Simulation summary

CdMg2ZnS4 (P3m1), P3m1 order with 40% unlike pairs; GGA-PBEsol; V/N: 22.2 Å³/atom
Mg2SSeTe6Zn6 (Cm); HSE; V/N: 27.9 Å³/atom